First-principles data

Formula	Space group	System	measured	Functional	Remark	Calculated Eg^dir [eV]
Ge2 Si2 Sn1	C2/m	-	-	HSE03	-	0.677
Al1 As1 Ca1 O1(11-20) surface	P63mc	d_slab = 5.8 Å	-	GGA-PBEsol	-	1.659
Br1 F3 K2 Pd1(010) surface	Amm2	d_slab = 9.9 Å	-	r²SCAN+D3(BJ)	-	1.491
Ca1 Mg1 S2(001) surface	Cmcm	d_slab = 16.4 Å	-	WC	-	3.105
Pb1 S2 Sn1(010) surface	C2/m	d_slab = 10.3 Å	-	HSE	-	0.165
O5 Sc2 Sr2(010) surface	C2/m	d_slab = 4.1 Å	-	BLYP	-	3.338
SrGe2As2	R-3m	sheet, 2 layers	-	HSE	-	0.473
Br1 I1 K1 Rb1(110) surface	P4/mmm	d_slab = 13.8 Å	-	GGA-PBEsol	-	4.049
Ca4 Mg1 Te5	R-3m	-	-	rSCAN	-	2.750
CaInO2Cl	C2/m	(100) surface, 5.4 Å film	-	HSE	-	2.810
Br6 Ge1 Sb1 Tl1(11-20) surface	P312	d_slab = 14.3 Å	-	HISS	doubtful: the cells may differ in a second way, such as a distortion that only some of them made, so their differences needn't come from the stated change	3.403
Ge1 I2 La2	P-3m1	ultrathin sheet, number of layers: 3	-	HSE06+D3(BJ)	-	0.767
ZnTa2O6	P42/mnm	(100) surface, 4.7 Å film	bulk ZnTa2O6 (Pbcn): band gap = 4.36 eV	GW (G₀W₀@r²SCAN)	-	6.569
O3 Pt1 Sr1(110) surface	Cmcm	d_slab = 9.2 Å	-	HSE	-	1.737
Ge1 Hf1 O8 Sn2(001) surface	Immm	d_slab = 10.0 Å	-	HSE	-	2.635
HfZrS2Se2	C2/m	sheet, 2 layers	-	optB88-vdW	-	0.838
thortveitite-type Sc2Ge2O7(110) surface	C2/m	d_slab = 15.4 Å	-	HSEsol	-	5.877
orthorhombic PdS2	-	ultrathin sheet, number of layers: 2	-	LDA	-	1.195
Ge1 Se4 Sn1	C2/c	ultrathin sheet, number of layers: 2	-	HSE12	-	1.325
Al1 Rb1 S2	Ama2	-	-	HSE12+SOC	-	4.671
Al1 Cl4 Ga1(001) surface	P21/c	d_slab = 4.7 Å	-	HSE12	-	5.718
half-Heusler ThRhSb(110) surface	-	d_slab = 4.7 Å	-	HSEsol	-	1.110
Ge1 O4 Si1(010) surface	Cmmm	d_slab = 9.2 Å	-	HSEsol	-	4.093
ThNI	P4/nmm	-	-	rev-vdW-DF2	-	2.633